crystal	space group	system	functional	remark	surface energy σ [J m⁻²]
Ir4CuAl5	P4/mmm	(110) surface, 6.3 Å film	SOGGA	doubtful: it includes the strain energy of another functional's geometry	2.2